F-modified α-Al2O3(0001) with 15.3 nm⁻² bridge-bonded F, after 2:1 F-for-O substitution of 4.4 O nm⁻², 1.37 nm² cell by r2SCAN+rVV10 (remark: a rebuilt layer, which a real surface needn't reach; from a provisional projection) => mean ICOHP of the intact back bonds to F before the modification (lifted surface Al bonded to 2 F of the added atoms) -5.74 eV, mean ICOHP of the intact back bonds to F after the modification (lifted surface Al bonded to 2 F of the added atoms) -5.22 eV